Calculated properties

ZnHfN2 (I-42d), +1.6% biaxial strain in the (001) plane by r2SCAN+D3(BJ) (remark: without LO-TO splitting) -> maximum zone-center phonon frequency (no LO-TO splitting) 749 cm-1